compound	space group	case	functional	result
orthorhombic Cu2O3 (copper(III) oxide)	Fdd2	(010) facet, d_slab = 5.9 Å	LDA+U	VBM depth below vacuum 7.3 eV
tetragonal RbMgSb(100)	P4/nmm	d_slab = 7.3 Å	PBEsol	specific surface energy 0.5 J/m^2